Simulation summary

At the r2SCAN+rVV10 level, YGaS3 (space group Cmcm) shows an energy of formation of -1.58 eV/atom.
At the r2SCAN meta-GGA level, Ba3Nb2S7 (space group I4/mmm) shows a shear modulus of 37 GPa and a Young's modulus of 95 GPa.
At the r2SCAN meta-GGA level, tetragonal Au3Sc2Ca (space group P4/mmm, #123) shows a net moment of 0.00 μB/atom.
According to RPBE, the (10-13) trigonal Hf3Sc2N4 surface (space group P-3m1, #164) has an adsorption energy of H by RPBE of -1.29 eV.
According to r2SCAN meta-GGA, Hf5ZrN6 (space group C2/m) has a density of 12.67 g/cm³, a cohesive energy of 7.41 eV/atom and a states at Fermi level of 0.302 per eV per atom.
At the r2SCAN+rVV10 level, a v_O⁰ center in orthorhombic MoV2O8 (space group Cmm2, #35) shows a change of the net moment by a vacancy of 0.00 μB.
At the r2SCAN+rVV10 level, BaGaN (space group C2/m) shows an elongation of the equilibrium shape of 1.15, a flatness of the equilibrium shape of 1.01, a share of the equilibrium shape on its main form of face of 49 %, a mean surface energy of the equilibrium shape of 0.76 J/m², a formation energy of a 5 nm particle of -0.523 eV per atom and a sphericity of the equilibrium shape of 0.89.
According to r2SCAN meta-GGA, a dilute Cu solute in Zr3C2 (space group R-3m) has a heat of solution of Cu of 1.83 eV, a heat of solution of Cu at saturation of 2.12 eV, a change of volume by one atom of Cu of 9.1 Å³ and an excess of the heat at saturation over that from the element of 0.29 eV.
At the r2SCAN+rVV10, against HSE06's band edges level, a H_i center in monoclinic Al2Ba3P4 (space group C2/c, #15) shows a defect's deepest level, from the nearer band edge of 0.80 eV, a defect's donor level, below the conduction-band bottom of 0.96 eV, a defect's acceptor level, above the valence-band top of 0.80 eV and a formation energy of interstitial H⁺ at the valence-band top of 0.21 eV.
At the r2SCAN+U level, monoclinic FeTiO3 (ferrous titanate) (space group Cc, #9) shows a calculated least direct gap of 1.77 eV.
According to r2SCAN+rVV10, CuNb2S4 (space group P3m1) has a net moment of 0.02 μB/atom.
At the derived from HSE06, and from the study of doping limits (r2SCAN+rVV10, against HSE06's band edges) level, orthorhombic InZnAsSe (space group Pmn21, #31) shows a span between the two doping limits of 1.29 eV.